First-principles data

- Mg4VN4 (space group P-1): r²SCAN+rVV10 formation energy per atom -1.05 eV atom⁻¹
- Te2SO7 (space group Pmn21): r²SCAN+D4 crystal density 4.61 g/cm3, energy above the lowest-energy combination of other phases -47 meV atom⁻¹; vs expt.: density = 4.61 g/cm³ (calculated from X-ray cell)
- (101)-oriented Cu7In8SnTe16 surface (space group I-4): DFT-r2SCAN surface energy per unit area 0.21 J/m^2
- YRuO3 (space group Pnma): DFT-HSE06 formation energy per atom -2.36 eV atom⁻¹
- SbAs3Te6 (space group P21/m): DFT-HSE06 theoretical minimum direct band gap 0.77 eV
- Ta3Al2N (space group P4132), nitrogen self-interstitial: DFT-r2SCAN N binding energy (one added atom) -0.60 eV, ΔV on adding one N atom 9.9 Å3, total magnetic moment of the cell with one extra N atom relative to the pristine cell 0.00 μ_B
- SrLaAgS3 (space group Pnma): DFT-HSE06 theoretical minimum direct band gap 3.10 eV, theoretical Eg (with SOC) 3.09 eV
- Sc2AsS (space group R-3m): DFT-r2SCAN magnetic moment 0.00 μ_B/atom